Simulation summary

compound; space group; case; functional; remark; result
Ba2CrNbO6; Fm-3m; -; PBEsol+DMFT; not the ground state; calculated band gap 2.59 eV
Y2InCu3; P4mm; with the lattice vectors of Y2AgCu3; LDA; -; calculated band gap 0.00 eV
CoSb2-type IrN2; -; -; CHGNet 0.3.0 (machine-learned potential); doubtful; lowest optical phonon at the zone centre (negative if imaginary) 71.68 cm⁻¹
ordered InP0.4As0.6; C2; -; SevenNet-0 (machine-learned potential); -; bulk modulus 47 GPa
Ti6HfV2In3; Cmmm; -; HSE; -; calculated band gap 0.00 eV
Mg4Zn2Te3S3; P1; -; r²SCAN; -; "lowest optical phonon at the zone centre (negative if imaginary) 51.89 cm⁻¹; mean electronic relative permittivity 5.176; long-wavelength refractive index (mean over directions) 2.275"
wurtzite BP; P63mc; +1.6% uniaxial strain along [11-20], other dimensions held; GFN1-xTB (tight binding); -; lowest optical phonon at the zone centre (negative if imaginary) 191.1 cm⁻¹
Sr2MgLi; P4mm; -; r2SCAN+SOC; -; formation energy 0.00 eV per atom
MgAl; Pm-3m; -; GGA-PBEsol; -; volume 19.0 Å³ per atom
Na2TiO3; C2/c; -; GGA-PBEsol; without LO-TO splitting; highest zone-center phonon 785 cm⁻¹
ordered In0.2Al0.8Sb0.6As0.4; R3m; -; r²SCAN; -; lowest optical phonon at the zone centre (negative if imaginary) 37.55 cm⁻¹
GdIr2Ga2; I4/mmm; under uniaxial strain of +2% in the [001] direction, other dimensions fixed; r²SCAN; -; magnetic moment 1.45 μB per atom
CsBiO2; C2/c; -; MACE-MPA-0 (machine-learned potential); -; volume 26.3 Å³ per atom
ordered AlSnSe1.5S0.5; Fmm2; -; LDA; -; formation energy -0.65 eV per atom
TaTiSi; I4/mmm; -; MACE-MPA-0 (machine-learned potential); -; "elastic constant C44 102.8 GPa; Poisson's ratio (Hill average) 0.252; longitudinal speed of sound in a polycrystal 5.887 km/s; transverse speed of sound in a polycrystal 3.390 km/s; elastic Debye temperature 448.1 K"
ordered Hf0.2Zr0.8; Immm; (010) biaxial strain, ε = +2%; r²SCAN; -; "lattice constant a 3.196 Å; lattice constant b 5.013 Å; lattice constant c 14.69 Å; density 7.665 g/cm³; mean distance to the nearest neighbour 2.983 Å; shortest distance from Zr to its first shell of neighbours 2.922 Å"